Sn<sub>5</sub>S<sub>8</sub>Se<sub>2</sub> [P-3m1, trigonal], As<sub>S</sub> (site 3 of 4), 1 of 24 replaced | MACE-MPA-0+D3(BJ) (machine-learned potential) | substitution energy E<sub>sub</sub> 1.63 eV
NaCuCdS<sub>2</sub> [P3m1, trigonal], Ag<sub>Cd</sub>, 1 of 9 replaced | optB86b-vdW (remark: doubtful: it includes the strain energy of another functional's geometry) | substitution energy E<sub>sub</sub> 0.70 eV
RhCo5Ni4 [P1], Cu substituting for Ni (site 2 of 4), 1 in 12 | DFT-HSE06 (remark: doubtful: the cell isn't fully relaxed) | substitution energy E<sub>sub</sub> 0.36 eV
Mg2Cu3Ge [P63/mmc], Fe substituting for Cu, 1 in 18 | DFT-PBEsol | substitution energy E<sub>sub</sub> 0.67 eV